{"formula": "cesium lithium antimonide (CsLi2Sb)", "sg": "Pmmn", "xc": "GGA-PBE", "mean atomic volume [Å³/atom]": 32.3}
{"formula": "α-Ga4GeO8", "xc": "GGA-PBE", "calculated band gap [eV]": 2.03}
{"formula": "Li4PdO3", "sg": "Pmmm", "xc": "HSE06 hybrid DFT", "calculated band gap [eV]": 2.96}
{"formula": "cesium potassium bromide (Cs2K7Br9)", "sg": "Amm2", "xc": "r2SCAN+rVV10", "mean atomic volume [Å³/atom]": 41.2}